Calculated properties

| formula | space group | case | theory | remark | result | measured |
|---|---|---|---|---|---|---|
| HfVTi2O8 | Cmmm | on the lattice of HfNbTi2O8 | PBEsol | - | mean distance to the nearest neighbour 1.970 Å; mean distance from the V site to its 6 nearest neighbours 1.962 Å | - |
| Au2ZnSnTe4 | I-42m | - | HSE06 | - | calculated band gap 0.0 eV | - |
| orthorhombic Nb$_2$WMoO$_8$ | Pmmm | - | PBE | doubtful: it includes the strain energy of another functional's geometry | energy of formation -2.2 eV/atom | - |
| diamond-cubic germanium | - | - | rVV10 | - | bulk modulus 54 GPa | bulk modulus 76 GPa (diamond) |
| cubic Pt$_3$Ag | Pm$\bar{3}$m | - | r²SCAN | doubtful | density of states within about 0.2 eV of the Fermi level 0.882 states/eV per atom | - |
| 4H hexagonal silver | - | - | revPBE | - | density of states within about 0.2 eV of the Fermi level 0.288 states/eV per atom; mean Fermi velocity 13.46 10⁵ m/s | - |
| tetragonal CuNa$_2$SbI$_6$ | P4/m | - | PET-MAD-S 1.6 (machine-learned potential) | - | volume 37 Å³/atom | - |
| monoclinic Li$_2$Au$_3$Cl$_6$ | C2/m | at 3 GPa | PBE | - | lattice constant a 7.733 Å; lattice constant b 6.665 Å; lattice constant c 8.996 Å; density 5.878 g/cm³; mean distance to the nearest neighbour 2.392 Å; shortest distance from Au to its first shell of neighbours 2.338 Å | - |
| zinc-blende aluminum arsenide | F$\bar{4}$3m | shear strain of +4.5% between the [110] and [001] directions | GW (G₀W₀@PBE) | - | calculated smallest direct gap 2.444 eV | unstrained AlAs (F-43m): smallest direct gap 3.1 eV |
| orthorhombic Ru$_3$Ir | Imm2 | - | PBEsol | - | lattice constant a 2.699 Å; lattice constant b 8.540 Å; lattice constant c 4.678 Å; density 15.26 g/cm³; mean distance to the nearest neighbour 2.639 Å; shortest distance from Ru to its first shell of neighbours 2.639 Å | - |
| monoclinic TaW$_7$ | P2/m | - | r²SCAN | - | calculated band gap 0.0 eV | - |
| monoclinic Sn$_4$S$_5$Se$_3$ | Cm | [010] axis strained uniaxially by -3% | PBE+D3(BJ) | doubtful | hole mass (harmonic mean over directions) 0.419 m_e | - |
| GaB2N2Sb | Cm | - | LDA | - | density of states within about 0.2 eV of the Fermi level 0.206 states/eV per atom | - |
| trigonal Pb$_6$C$_5$Ge | P31m | - | r2SCAN+D3(BJ) | - | density of states within about 0.4 eV of the Fermi level 0.057 states/eV per atom | - |
| tetragonal Ba$_2$SrSn$_3$O$_9$ | P4/mmm | +1.5% (001) biaxial strain | rigid-ion Morse (force field) | - | energy relative to the unstrained cell 5.551 meV/atom; mean in-plane stress, positive in tension 4.170 GPa | - |
| rhombohedral CrSnNbO$_6$ | R3 | - | PBE+U | - | energy of formation -2.2 eV/atom | - |
| CaF2-type nickel disilicide | - | at 3 GPa | RPBE | - | density of states within about 0.2 eV of the Fermi level 0.297 states/eV per atom; mean Fermi velocity 6.777 10⁵ m/s | - |
| monoclinic Ag$_3$In$_4$Sb | Pm | shear strain of +2.25% between the [100] and [010] directions | r²SCAN | - | density of states within about 0.2 eV of the Fermi level 0.345 states/eV per atom; energy relative to the unstrained cell 0.432 meV/atom; shear stress 0.291 GPa | - |
| Rb2PtC2 | P-3m1 | on the lattice of Cs2PtC2 | r²SCAN | - | mean distance to the nearest neighbour 2.235 Å; mean distance from the Rb site to its 15 nearest neighbours 3.813 Å | - |
| rhombohedral PtMn | R$\bar{3}$m | - | SevenNet-l3i5 (machine-learned potential) | not the ground state; doubtful: it relaxed to a cell whose proportions differ from the given one's by over 8% | energy of formation 0.0 eV/atom | - |
| hexagonal Ni$_3$Pd | P$\bar{6}$m2 | - | EAM (force field) | - | lowest optical phonon at the zone centre (negative if imaginary) 66.97 cm⁻¹ | - |
| hexagonal Zr$_3$Co$_3$Ge$_2$Si | P$\bar{6}$ | - | PBE | doubtful | net moment 0.1 μB/atom | - |
| TaWNb | P3m1 | - | r²SCAN | - | density of states within about 0.2 eV of the Fermi level 0.891 states/eV per atom; mean Fermi velocity 5.380 10⁵ m/s | - |
| orthorhombic SrTiO$_2$Se | Pmm2 | - | SevenNet-0 (machine-learned potential) | doubtful: it relaxed to a cell whose proportions differ from the given one's by over 8% | energy of formation -2.4 eV/atom | - |